Calculated properties

Within hybrid DFT (HSE06), Co3Cu (P4/mmm) (remark: doubtful: the run may have ended in a false, metastable or unconverged electronic or spin state; without LO-TO splitting) is found to have a highest zone-center phonon of 284 cm⁻¹.
CoCu10Pt (C2/m) was studied in DFT-LDA, where its magnetic moment equals 0.1 μB per atom.